DFT results

Calculations on the reaction Ti(NMe2)4 → Ti(NMe2)3* + NMe2* (Ti(NMe2)4 = tetrakis(dimethylamido)titanium) on disordered RuO2 layer on Ru(0001), with 3.8 OH per nm² (a model of ruthenium's native oxide) (1.57 nm² cell) with RPBE//r2SCAN+rVV10 (remark: r2SCAN+rVV10 missed its lab check on barriers; includes a change of the surface's moments; includes a rearrangement of the surface; its electronic state is in doubt; one patch of a glass that a learned potential made; other bonds change too) yield an activation energy E_a referenced to the adsorbed state of 2.18 eV.

Calculations on bis(cyclopentadienyl)dimethylhafnium adsorbed on a full inhibitor layer of acetylacetone (enol) (bound by Hacac → C5H7O2* + ½ H2; 2.7 per nm²), less one molecule per cell, on bare (111) face of copper (10 Pa gas pressure, 1.48 nm² cell) with transition-state theory on rev-vdW-DF2//r2SCAN+rVV10 (remark: not checked against measurements; with estimated vibrations) yield a log10 of the fractional coverage of physisorbed or chemisorbed intact molecules in equilibrium with the gas at 250 °C, not counting reactions of -6.9.

With transition-state theory on optB88-vdW//r2SCAN+rVV10, we obtain for (1,3-cyclohexadiene)(p-cymene)ruthenium adsorbed on a full inhibitor layer of bis(dimethylamino)dimethylsilane (bound by SiMe2(NMe2)2 → SiC4H12N* + C2H6N*; 1.1 per nm²) on bare TiN(100) surface (10 Pa gas pressure, 1.78 nm² cell) (remark: not checked against measurements; with estimated vibrations) a log10 of the fractional coverage of physisorbed or chemisorbed intact molecules in equilibrium with the gas at 250 °C, not counting reactions of -6.1.

Calculations on the reaction Si-H* + Hf(NMe2)4 → Si-NMe2* + HfH(NMe2)3 (Hf(NMe2)4 = tetrakis(dimethylamido)hafnium) on β-Si3N4(0001) functionalized with Si-H (6.0 nm⁻²) and NH (6.0 nm⁻²) (10 Pa gas pressure, 1.50 nm² cell) with transition-state theory on optB88-vdW//r2SCAN+rVV10 (remark: r2SCAN+rVV10 missed its lab check on sticking probabilities; with estimated vibrations) yield a lg(r_net / s⁻¹) per site, competing pathways excluded, T = 150 °C of -13.0, a lg(r_net / s⁻¹) per site, competing pathways excluded, T = 250 °C of -11.9, a lg(r_net / s⁻¹) per site, competing pathways excluded, T = 350 °C of -11.1 and a lg(r_net / s⁻¹) per site, competing pathways excluded, T = 450 °C of -10.5.

With r2SCAN+rVV10, we obtain for bis(hexafluoroacetylacetonato)copper adsorbed on a full inhibitor layer of (dimethylamino)trimethylsilane (bound by SiMe3(NMe2) → SiC5H14N* + ½ H2; 1.9 per nm²) on bare Ru(0001) (1.57 nm² cell) (remark: the adsorbed precursor is ionized, so this holds only at about one per cell) a shortest fluorine–hydrogen distance, from the molecule to an inhibitor of 2.40 Å, a height of the precursor's Cu relative to the undisturbed layer's topmost non-H atom of 2.1 Å and a net charge of the adsorbed molecule by Bader charge analysis of -0.52 e.

Calculations on the reaction [C4H10O3P]* + Ru(tmm)(CO)3 → [C4H10O3P]Ru(tmm)(CO)2* + CO (Ru(tmm)(CO)3 = tricarbonyl(trimethylenemethane)ruthenium) at a full inhibitor layer of butylphosphonic acid (bound by BuPO3H2 + OH* → PC4H10O3* + H2O; 3.4 per nm²), less one molecule per cell, on OH-terminated a-MoO3 (4.1 OH/nm²) as a model for molybdenum native oxide (10 Pa gas pressure, 1.46 nm² cell) with transition-state theory on rev-vdW-DF2//r2SCAN+rVV10 (remark: not checked against measurements; a structure isn't fully relaxed; from a constrained structure, not a true saddle; its electronic state is in doubt; may be too low, as electrons probably enter the slab's coarsely sampled conduction band; one patch of a glass that a learned potential made; the reference layer relaxed to a lower form; with estimated vibrations) yield an Arrhenius activation energy of the reaction from the adsorbed state at 250 °C of 1.79 eV, a log10 of the first-order rate constant for reaction of the adsorbed species, in s⁻¹, at 250 °C of -4.1, a log10 of the backward rate constant (s⁻¹) at 250 °C of 7.0 and a log10 γ (γ = reaction probability per collision) at 250 °C of -17.4.

Calculations on the reaction O-H* + Hf(NMe2)4 → O-Hf(NMe2)3* + HNMe2 (Hf(NMe2)4 = tetrakis(dimethylamido)hafnium) at a full inhibitor layer of (3-aminopropyl)triethoxysilane (bound by APTES + H* → SiC7H18NO2* + C2H6O; 1.7 per nm²) on amorphous HfO2 with 6.7 OH/nm² (1.19 nm² supercell) with r2SCAN+rVV10 (remark: not checked against measurements; from a constrained structure, not a true saddle; one patch of a glass that a learned potential made; the true top may be higher) yield an E_TS relative to the separated reactants of 0.60 eV and an activation energy E_a referenced to the adsorbed state of 1.52 eV.

With transition-state theory on optB88-vdW//r2SCAN+rVV10, we obtain for MoCl5 adsorbed on a full inhibitor layer of pyridine (bound by pyridine → C5H4N* + ½ H2; 5.2 per nm²), less one molecule per cell, on bare TaN(100), cubic phase, distorted (1.54 nm² supercell) (remark: not checked against measurements; each molecule is taken to wait as the bound ion; its electronic state is in doubt; the adsorbed precursor is ionized, so this holds only at about one per cell; the ideal slab's distortion is peculiar to this cell; with estimated vibrations) an Arrhenius parameter E_a of molecular desorption at 400 °C of 2.08 eV, a lg(k_des/s⁻¹), molecular desorption, T = 250 °C of -3.2, a lg(k_des/s⁻¹), molecular desorption, T = 400 °C of 1.3 and a lg(k_des/s⁻¹), molecular desorption, T = 550 °C of 4.1.

With optB88-vdW//r2SCAN+rVV10, we obtain for the reaction [C2H6N]* + Ru(EtCp)2 → EtCp* + [C2H6N]Ru(EtCp) (Ru(EtCp)2 = bis(ethylcyclopentadienyl)ruthenium) at a full inhibitor layer of (dimethylamino)trimethylsilane (bound by SiMe3(NMe2) → SiC3H9* + C2H6N*; 1.1 per nm²) on Mo(110), with half a layer of O in threefold hollows (2×1) (1.82 nm² cell) (remark: not checked against measurements; a structure isn't fully relaxed) a reaction energy including product desorption, relative to the separated reactants of 2.93 eV.

Calculations on (1-ethyl-1,4-cyclohexadiene)(ethylbenzene)ruthenium adsorbed on amorphous SiO2 with 4.1 Si-CH3 per nm² (1.45 nm² cell) with ωB97M-V//r2SCAN+rVV10 (remark: not checked against measurements; one patch of a glass that a learned potential made; the slab may have a lower form) yield an energy change on adsorption of the intact molecule (negative if bound) of -0.85 eV.

With r2SCAN+rVV10, we obtain for the reaction MoO2(acac)* + H2 → MoHO2* + Hacac on a-TiO2/O-MoO2(acac)* with 4.1 OH nm⁻², formed via O-H* + MoO2(acac)2 → O-MoO2(acac)* + Hacac (1.46 nm² supercell) (remark: one patch of a glass that a learned potential made; the precursor's own reaction is doubtful) a d_TS(H–O) of the bond formed in the reaction of 1.46 Å, a d_TS(Mo–H) of the bond formed in the reaction of 1.97 Å, a H-H distance at the transition state, for a bond that the reaction breaks of 0.85 Å, a shorter of the two scissile molybdenum–oxygen bond distances at the transition state of 1.93 Å, a longer of the two scissile Mo–O bond lengths in the TS geometry of 3.56 Å and a lower bound on the magnitude of the imaginary vibrational frequency at the transition state of 373 cm⁻¹.

Calculations on the reaction MoO2(acac)2 → C10H13MoO6* + H* (by C-H scission; MoO2(acac)2 = bis(acetylacetonato)dioxomolybdenum) at a full inhibitor layer of aniline (bound by aniline → C6H6N* + ½ H2; 2.7 per nm²), less one molecule per cell, on bare (110) face of tungsten (1.48 nm² supercell) with optB88-vdW//r2SCAN+rVV10 (remark: not checked against measurements) yield an E_TS relative to the separated reactants of -3.50 eV, an activation energy E_a referenced to the adsorbed state of 1.04 eV, a shift of the transition-state energy by the inhibitor, inhibited less uninhibited surface, each at its best site of 1.69 eV and a reaction energy from the separated reactants to the adsorbed products of -4.27 eV.

Calculations on the reaction O-H* + Hf(MeCp)2Me(OMe) → O-Hf(MeCp)2(OMe)* + CH4 (Hf(MeCp)2Me(OMe) = methoxo(methyl)bis(methylcyclopentadienyl)hafnium) on 4H-SiC(0001), with one OH on each top Si atom (0.98 nm² cell) with rev-vdW-DF2//r2SCAN+rVV10 (remark: not checked against measurements; on the hexagonally stacked one of this polytype's two terraces) yield a reaction energy from the separated reactants to the adsorbed products of -1.03 eV, a reaction energy including product desorption, relative to the separated reactants of -0.85 eV, a reaction energy from the separated reactants to the separated products, with the surface annealed of -1.38 eV and a by-product desorption energy of 0.18 eV.

Calculations on H2 adsorbed on amorphous Ta2O5 with 4.7 OH per nm², carrying the product of O-H* + Ru(acac)3 → O-Ru(acac)2* + Hacac (1.27 nm² supercell) with transition-state theory on optB88-vdW//r2SCAN+rVV10 (remark: not checked against measurements; a structure isn't fully relaxed; one patch of a glass that a learned potential made; the slab has a lower form) yield an Arrhenius parameter E_a of molecular desorption at 250 °C of 0.51 eV, a lg(k_des/s⁻¹), molecular desorption, T = 150 °C of 9.1, a lg(k_des/s⁻¹), molecular desorption, T = 250 °C of 10.2, a lg(k_des/s⁻¹), molecular desorption, T = 350 °C of 11.0 and a lg(k_des/s⁻¹), molecular desorption, T = 450 °C of 11.6.

With transition-state theory on optB88-vdW//r2SCAN+rVV10, we obtain for the reaction [C2H3O2]* + MoO2(acac)2 → acac* + [C2H3O2]MoO2(acac)* (MoO2(acac)2 = bis(acetylacetonato)dioxomolybdenum) at a full inhibitor layer of acetic acid (bound by AcOH + OH* → C2H3O2* + H2O; 5.4 per nm²) on amorphous Al2O3 with 7.2 OH per nm² (1.11 nm² cell, gas at 10 Pa) (remark: not checked against measurements; a higher saddle may lie on the way; crowded by its periodic images; from a constrained structure, not a true saddle; one patch of a glass that a learned potential made; the product can fall back, so it assumes a further step that takes 1 s; the reference layer relaxed to a lower form; the slab has a lower form; with estimated vibrations) a lg(r_net / s⁻¹) per site, competing pathways excluded, T = 150 °C of -24.5, a lg(r_net / s⁻¹) per site, competing pathways excluded, T = 250 °C of -20.7 and a lg(r_net / s⁻¹) per site, competing pathways excluded, T = 350 °C of -19.0.

Calculations on the reaction Mo(CO)6 → MoC6O6(NH2)* (in which the surface's Si-N bond parts, with what it took from the surface in brackets) on Si(100)-(2×1):NH2,H (one pair per dimer, NH2 confined to one side of the dimer row) (1.18 nm² supercell) with ωB97M-V//r2SCAN+rVV10 (remark: not checked against measurements) yield a reaction energy before product desorption, relative to the separated reactants, with the surface annealed of -0.02 eV.

With r2SCAN+rVV10, we obtain for the reaction Ru(PhEt)(Et-chd·H)* + H2 → RuH(PhEt)* + Et-chd·H2 on hydroxylated monoclinic ZrO2(-111), with 4.5 bridging OH per nm², carrying the product of O-H* + Ru(PhEt)(Et-chd) → O-Ru(PhEt)(Et-chd·H)* (1.33 nm² cell) (remark: not checked against measurements) a reaction energy from the separated reactants to the adsorbed products of -0.35 eV, a reaction energy including product desorption, relative to the separated reactants of -0.23 eV and a by-product desorption energy of 0.13 eV.

With HSE06-D3(BJ)//r2SCAN+rVV10, we obtain for the reaction MoF6 → MoF5* + F* on 2×1-reconstructed Ge(100) with both atoms of each dimer terminated by one H apiece (1.28 nm² supercell) (remark: r2SCAN+rVV10 missed its lab check on barriers; a structure isn't fully relaxed; an electron probably moves on adsorption; its electronic state is in doubt) an activation energy E_a referenced to the adsorbed state of 1.41 eV.

With transition-state theory on ωB97M-V//r2SCAN+rVV10, we obtain for the reaction N-H* + Ru(EtCp)2 → N-Ru(EtCp)* + EtCpH (Ru(EtCp)2 = bis(ethylcyclopentadienyl)ruthenium) at a full inhibitor layer of (dimethylamino)trimethylsilane (bound by SiMe3(NMe2) + H* → SiC3H9* + C2H7N; 2.5 per nm²), less one molecule per cell, on amorphous Si2N2O (1.7 NH2/nm², 3.4 OH/nm², 3.4 NH/nm²) (10 Pa gas pressure, 1.18 nm² cell) (remark: not checked against measurements; its edge-sharing tetrahedra may be unusually reactive; one patch of a glass that a learned potential made; the slab has a lower form; with estimated vibrations) a log10 of the first-order rate constant for reaction of the adsorbed species, in s⁻¹, at 250 °C of -17.8.

With transition-state theory on rev-vdW-DF2//r2SCAN+rVV10, we obtain for the reaction O-H* + HfCl4 → O-HfCl3* + HCl on hexagonal La2O3(0001) surface with a hydroxyl density of 10.0 OH/nm² (10 Pa gas pressure, 1.20 nm² cell) (remark: this method missed its lab check on sticking probabilities; a higher saddle may lie on the way; other bonds change too; the saddle may be that of another motion; the slab has a lower form; the surface has many forms, and lower ones may exist) a log10 of the backward rate constant (s⁻¹) at 250 °C of 10.9.

With transition-state theory on optB88-vdW//r2SCAN+rVV10, we obtain for the reaction O-[C6H11]* + HfCl4 → O-HfCl3* + [C6H11]Cl at a full inhibitor layer of 3-hexyne (bound by hexyne + H* → C6H11*; 2.7 per nm²) on model native oxide of W: a-WO3, 4.1 OH nm⁻² (10 Pa gas pressure, 1.46 nm² cell) (remark: not checked against measurements; from a constrained structure, not a true saddle; one patch of a glass that a learned potential made; with estimated vibrations) a log10 of the first-order rate constant for reaction of the adsorbed species, in s⁻¹, at 250 °C of -4.4.

Calculations on the reaction O-H* + HfCp(NMe2)3 → O-Hf(NMe2)3* + CpH (HfCp(NMe2)3 = (cyclopentadienyl)tris(dimethylamido)hafnium) on w-CoO(0001) with a bridging OH density of 5.7 × 10¹⁴ cm⁻² (Co native oxide model) (1.40 nm² supercell) with rev-vdW-DF2//r2SCAN+rVV10 (remark: not checked against measurements; this method nearly closes the oxide's gap) yield a reaction energy from the separated reactants to the adsorbed products of -1.70 eV, a reaction energy including product desorption, relative to the separated reactants of -1.31 eV and a by-product desorption energy of 0.39 eV.

Calculations on the reaction Ru(EtCp)* + H2 → RuH* + EtCpH on AlN(0001), with NH2 on three in four of the top Al atoms and NH3 on the rest, carrying the product of N-H* + Ru(EtCp)(NC4H4) → N-Ru(EtCp)* + pyrrole (10 Pa gas pressure, 1.00 nm² cell) with transition-state theory on HSE06-D3(BJ)//r2SCAN+rVV10 (remark: not checked against measurements; a higher saddle may lie on the way; the polar slab has an unscreened field; the precursor's own reaction is doubtful; the product can fall back, so it assumes a further step that takes 1 s; with estimated vibrations) yield a lg(r_net / s⁻¹) per site, competing pathways excluded, T = 150 °C of -24.4, a lg(r_net / s⁻¹) per site, competing pathways excluded, T = 250 °C of -20.7, a lg(r_net / s⁻¹) per site, competing pathways excluded, T = 350 °C of -16.2 and a lg(r_net / s⁻¹) per site, competing pathways excluded, T = 450 °C of -12.9.

Calculations on bis(ethylbenzene)molybdenum adsorbed on bare Co(0001) (1.47 nm² cell) with transition-state theory on r2SCAN+rVV10 (remark: a structure isn't fully relaxed; the adsorbed molecule has a nearly broken bond) yield an Arrhenius parameter E_a of molecular desorption at 250 °C of 2.01 eV, a log10(ν_des / s⁻¹) for desorption of the intact molecule at 250 °C of 17.4, a lg(k_des/s⁻¹), molecular desorption, T = 150 °C of -6.5, a lg(k_des/s⁻¹), molecular desorption, T = 250 °C of -1.9, a lg(k_des/s⁻¹), molecular desorption, T = 350 °C of 1.2 and a lg(k_des/s⁻¹), molecular desorption, T = 450 °C of 3.4.